{"compound": "baddeleyite-type hafnium dioxide", "system": "Zr–In defect pair (Zr_{Hf}–In_{Hf}), charge +1, spin 1, about C1 symmetry, nucleus: O with 2 Hf at 2.07 to 2.10 Å and 1 In at 2.08 Å, 2.77 Å from the atom with the most spin", "method": "r2SCAN on HSE06 geometries", "¹⁷O NQCC [MHz]": -2.34, "∫(ρ↑ − ρ↓) dV over the atom's Voronoi cell [electrons]": 0.098}
{"compound": "rocksalt magnesia", "system": "H–Na defect pair (H_{i}–Na_{Mg}), charge -1, spin 1/2, about C3v symmetry, nucleus: O with 1 H at 2.00 Å and 6 Mg at 2.05 to 2.19 Å, 2.0 Å from the atom with the most spin", "method": "r2SCAN on HSE06 geometries", "remark": "this charge is never the stable one", "¹⁷O NQCC [MHz]": -0.04, "∫(ρ↑ − ρ↓) dV over the atom's Voronoi cell [electrons]": 0.097}
{"compound": "α-aluminium oxide", "space_group": "R-3c, #167", "system": "Al-site Rh, charge +2, spin 1, about C1 symmetry, nucleus: O with 3 Al at 1.88 to 2.03 Å and 1 Rh at 1.94 Å, 1.94 Å from the atom with the most spin", "method": "DD-PBE0 on HSE06 geometries", "remark": "the sign means little, as η is near 1", "¹⁷O NQCC [MHz]": -5.76}
{"compound": "m-zirconium oxide", "system": "Zr-site Ir, charge +3, spin 2, about C1 symmetry, nucleus: O with 3 Zr at 2.17 to 2.24 Å, 2.92 Å from the atom with the most spin", "method": "r2SCAN on HSE06 geometries", "¹⁷O NQCC [MHz]": -11.6, "∫(ρ↑ − ρ↓) dV over the atom's Voronoi cell [electrons]": 0.726}
{"compound": "HfZrO4", "space_group": "Pc", "system": "Co on Hf's site, polar orthorhombic phase, Hf and Zr in alternate (001) planes, charge -2, spin 3/2, about C1 symmetry, nucleus: O with 1 Hf at 2.09 Å, 2 Zr at 2.11 to 2.19 Å and 1 Co at 2.26 Å, 2.26 Å from the atom with the most spin", "method": "PBEsol on HSE06 geometries", "remark": "the sign means little, as η is near 1", "¹⁷O NQCC [MHz]": 0.57}
{"compound": "bixbyite indium sesquioxide", "system": "In-site Tc, charge +1, spin 3/2, on the In site with 6 O at a mean 2.18 Å, about S6 symmetry, nucleus: O with 4 In at 2.12 to 2.23 Å, 4.08 Å from the atom with the most spin, mean of 6 alike", "method": "r2SCAN on HSE06 geometries", "¹⁷O NQCC [MHz]": -1.15, "∫(ρ↑ − ρ↓) dV over the atom's Voronoi cell [electrons]": 0.011}
{"compound": "α-quartz silicon dioxide", "space_group": "P3221, #154", "system": "Cu–Ga defect pair (Cu_{i}–Ga_{Si}), charge -1, spin 1/2, about C1 symmetry, nucleus: O with 2 Si at 1.60 to 1.72 Å and 1 Cu at 2.29 Å, 2.29 Å from the atom with the most spin", "method": "r2SCAN on HSE06 geometries", "remark": "this charge is never the stable one", "¹⁷O NQCC [MHz]": -4.52, "∫(ρ↑ − ρ↓) dV over the atom's Voronoi cell [electrons]": 0.148}
{"compound": "beta-gallia", "space_group": "C2/m, #12", "system": "Ga-site Au, charge -1, spin 1/2, on the Ga site with 6 O at a mean 2.00 Å, about C1 symmetry, nucleus: O with 2 Ga at 1.81 to 1.91 Å and 1 Au at 2.15 Å, 2.15 Å from the atom with the most spin", "method": "r2SCAN on HSE06 geometries", "¹⁷O NQCC [MHz]": 5.27, "∫(ρ↑ − ρ↓) dV over the atom's Voronoi cell [electrons]": 0.132}
{"compound": "antiferrodistortive strontium titanium oxide", "system": "Ti-site Os, charge 0, spin 1, about C1 symmetry, nucleus: O with 1 Ti at 1.89 Å, 1 Os at 2.00 Å and 3 Sr at 2.74 to 2.80 Å, 2.0 Å from the atom with the most spin", "method": "r2SCAN on HSE06 geometries", "remark": "some of the distortion may be the host's own", "¹⁷O NQCC [MHz]": -3.44, "∫(ρ↑ − ρ↓) dV over the atom's Voronoi cell [electrons]": 0.048}
{"compound": "ZrSiO4 (zirconium orthosilicate)", "space_group": "I41/amd, #141", "system": "H–Al defect pair (H_{i}–Al_{Si}), charge +1, spin 1/2, about C1 symmetry, nucleus: O with 1 Al at 1.81 Å and 2 Zr at 2.23 to 2.34 Å, with the most spin", "method": "r2SCAN on HSE06 geometries", "¹⁷O NQCC [MHz]": -11.4, "∫(ρ↑ − ρ↓) dV over the atom's Voronoi cell [electrons]": 0.689}
{"compound": "rutile stannic oxide", "space_group": "P42/mnm, #136", "system": "Ta–Al defect pair (Ta_{Sn}–Al_{Sn}), charge +1, spin 1/2, about Cs symmetry, nucleus: O with 1 Al at 1.93 Å and 2 Sn at 2.10 Å, 2.7 Å from the atom with the most spin, mean of 2 alike", "method": "r2SCAN on HSE06 geometries", "¹⁷O NQCC [MHz]": 5.04, "∫(ρ↑ − ρ↓) dV over the atom's Voronoi cell [electrons]": 0.075}
{"compound": "rutile germanium oxide", "space_group": "P42/mnm, #136", "system": "Ge-site Hg, charge +1, spin 1/2, about D2h symmetry, nucleus: O with 2 Ge at 1.83 Å and 1 Hg at 2.08 Å, 2.08 Å from the atom with the most spin, mean of 2 alike", "method": "r2SCAN on HSE06 geometries", "¹⁷O NQCC [MHz]": 9.08, "∫(ρ↑ − ρ↓) dV over the atom's Voronoi cell [electrons]": 0.216}
{"compound": "zircon-type hafnium orthosilicate", "system": "missing Si atom, charge +2, spin 2, about Cs symmetry, nucleus: O with 1 Si at 1.63 Å and 2 Hf at 2.13 to 2.32 Å, 2.2 Å from the atom with the most spin", "method": "PBEsol on HSE06 geometries", "remark": "a lower, rearranged state exists; the state is in doubt; the sign means little, as η is near 1", "¹⁷O NQCC [MHz]": 4.14}
{"compound": "A-type lanthanum(III) oxide", "system": "Hf–Hf defect pair (Hf_{La}–Hf_{La}), charge +1, spin 1/2, about C1 symmetry, nucleus: O with 1 Hf at 2.05 Å and 3 La at 2.39 to 2.46 Å, 2.05 Å from the atom with the most spin, mean of 2 alike", "method": "PBEsol on HSE06 geometries", "remark": "this charge is never the stable one; the sign means little, as η is near 1", "¹⁷O NQCC [MHz]": 0.55}
{"compound": "zincite (zinc(II) oxide)", "system": "Mg–Cu defect pair (Mg_{Zn}–Cu_{Zn}), charge 0, spin 1/2, about C1 symmetry, nucleus: O with 1 Cu at 1.89 Å and 3 Zn at 1.99 Å, 1.89 Å from the atom with the most spin", "method": "r2SCAN on HSE06 geometries", "¹⁷O NQCC [MHz]": -2.42, "∫(ρ↑ − ρ↓) dV over the atom's Voronoi cell [electrons]": 0.132}
{"compound": "cubic gallium(III) phosphide", "system": "Si–O defect pair (Si_{Ga}–O_{P}), charge +1, spin 1/2, about Cs symmetry, nucleus: O with 1 Si at 1.64 Å and 1 Ga at 2.00 Å, part of the defect, 2.96 Å from the atom with the most spin", "method": "r2SCAN on HSE06 geometries", "remark": "this charge is never the stable one", "¹⁷O NQCC [MHz]": -5.21, "∫(ρ↑ − ρ↓) dV over the atom's Voronoi cell [electrons]": 0.085}